## CsBiO2 (space group C2/c)
r2SCAN results
ΔE_f: -1.46 eV/atom

## BaAgZn2 (space group R-3m)
PET-OMAD-S (machine-learned potential) results
ΔE_f: -0.18 eV/atom